harmonic transition-state theory on RPBE//rev-vdW-DF2 predicts that the reaction MoCl5* + H* → MoCl4* + HCl* on Mo(110) precovered with 10.7 H per nm² (1.12 nm² cell) (remark: the layer rearranges into a higher form than its reference, and a lower one may exist; an adsorbed state may be short-lived; it may split as it lands; a ligand has nearly left the adsorbed molecule; only an estimate, as no saddle converged; may be too fast, as any rise to the separated fragments isn't counted) has a common logarithm of the rate constant of the forward reaction in s⁻¹ per site, at 200 °C and unit coverages of -4.0, a common logarithm of the rate constant of the forward reaction in s⁻¹ per site, at 300 °C and unit coverages of -1.0 and a common logarithm of the rate constant of the forward reaction in s⁻¹ per site, at 400 °C and unit coverages of 1.2. harmonic transition-state theory on RPBE//rev-vdW-DF2 gives the reaction cyclo[C(CH)CCHCHCH]* → CHCCHCHCHC* on Pt(111) a log10 of the forward rate coefficient in s⁻¹ at 200 °C of 3.6, a log10 of the forward rate coefficient in s⁻¹ at 300 °C of 5.4, a log10 of the forward rate coefficient in s⁻¹ at 400 °C of 6.6 and a log₁₀ of the backward rate constant k_b (s⁻¹) at 300 °C of -0.9.